With PBE+D3(BJ), we obtain for ReSTe (P6₃mc) an E_form of -0.11 eV/atom. With GGA-PBEsol, we obtain for Heusler LiAg2In (Fm-3m) (remark: without LO-TO splitting) an ω_max(Γ) of 305 cm^-1. Calculations on YSc2In3N6 (C2/m) with GGA-PBEsol (remark: doubtful) yield a mh* (harmonic average over directions) of 0.657 m_0. Calculations on LaPt₃B (P6/mmm) ((0001) in-plane biaxial strain of +0.8%) with GGA-PBE yield a volume of 17.2 Å^3/atom. Calculations on WMo3N4 (P-6m2) (-1.5% uniaxial strain along [0001]) with GGA-PBEsol yield a volume of 9.8 Å^3/atom. With LDA, we obtain for Ge₃ZrO₈ (P-4m2) a me* of 0.23 m_0. With GGA-PBEsol, we obtain for HfSiC₂ (P6₃mc) a me* of 0.31 m_0. With GGA-PBEsol, we obtain for Cu₃In₂AlO₆ (C2/m) (-1% [100] uniaxial strain) a strain energy Es of 1.004 meV atom⁻¹ and a uniaxial stress (tension positive) of -2.462 GPa. Calculations on silver copper sulfide (Cmcm) ((010) in-plane biaxial strain of -3.6%) with PBEsol+D3(BJ) (remark: doubtful: it relaxed to a cell whose proportions differ from the given one's by over 8%) yield a strain energy Es of 13.36 meV atom⁻¹ and a mean in-plane normal stress in the tension-positive convention of -3.713 GPa. With rev-vdW-DF2, we obtain for InBiS₂ (P3m1) a calculated Eg (direct) of 1.647 eV. With GGA-PBEsol, we obtain for SC16 copper(I) bromide an E_form of -0.30 eV/atom. When CuBr (F-43m) is measured, the formation enthalpy is -104.3 kJ/mol (298 K). With GGA-PBE, we obtain for tantalum dioxyfluoride (P4/mmm) (-3.6% strain along [001], no Poisson relaxation) a softest optical mode frequency at q = 0 (negative if unstable) of -130.3 cm^-1.